Compound; Symmetry; Case; Theory; Remark; ΔEf [eV atom⁻¹]
orthorhombic C1 S1 Sc4 Se1; Imma, #74; -; MACE-MPA-0 (machine-learned potential); -; -1.20
trigonal Al1 La1 Si2; P-3m1, #164; -; DFT-PBEsol; -; -0.55
monoclinic Se2 Te2 Ti1 Zr1; Pm, #6; -; DFT (r2SCAN); doubtful: it includes the strain energy of another functional's geometry; -1.16
tetragonal Br1 O1 Yb1; P4/nmm, #129; -; SevenNet-l3i5+D3(BJ) (machine-learned potential); -; -2.18
cubic Au1 Cu1 Hf1 In1; F-43m, #216; -; r2SCAN+SOC; doubtful: it includes the strain energy of another functional's geometry; -0.31
monoclinic Cu4 Fe1 Ga3 S8; C2, #5; -; DFT-PBEsol; doubtful: it relaxed to a cell whose proportions differ from the given one's by over 8%; -0.54
trigonal As2 Ga3 In1 N2; P3m1, #156; -; DFT (r2SCAN); -; -0.07
SrNiCu2; R-3m; -; PET-OMat-S (machine-learned potential); -; -0.05
monoclinic Nb1 P2 Ta1; C2, #5; -; DFT-PBEsol; -; -1.07
MgZnAl4O8; Amm2; -; DFT (LDA); doubtful: it includes the strain energy of another functional's geometry; -3.13
MnCo6P4; P-6m2; -; DFT (r2SCAN); doubtful; -0.52
orthorhombic Ag5 Bi1 Pd6; Cmmm, #65; -; DFT-PBEsol; -; -0.11
ZrICl; C2/m; -; PET-OMAD-S+D3(BJ) (machine-learned potential); -; -1.56
Ru2Co5Cu5; P3m1; -; PET-OMat-S (machine-learned potential); -; 0.12
tetragonal O1 Te1 Zr1; P4/nmm, #129; 2D sheet, 1 layer; SevenNet-0+D3(BJ) (machine-learned potential); -; -2.05
Zr3TaN2; Cmcm; -; DFT-PBEsol; -; -1.27
Al3GaSe3S2; Cm; -; DFT (r2SCAN); -; -0.76
rhombohedral Hg1 Mg2 S4 Zn1; R3m, #160; -; r2SCAN+rVV10; -; -1.13
CuIrPt2Ni4Al8; C2/m; -; hybrid DFT (HSE06); -; -0.81
Hf2TiS2Se4; C2/m; sheet, 1 layer; rVV10; -; -1.24
tetragonal Au3 Ba1 Si1; I4mm, #107; -; r2SCAN+SOC; doubtful: it includes the strain energy of another functional's geometry; -0.59
monoclinic Bi1 Sb1 Se3; Cm, #8; -; N12; doubtful: it includes the strain energy of another functional's geometry; -0.30
Hg3Zn2SeTe4; Imm2; -; PET-OMAD-S (machine-learned potential); -; -0.26
trigonal Ba3 Nb2 O9 Sn1; P-3m1, #164; -; SevenNet-0 (machine-learned potential); -; -2.60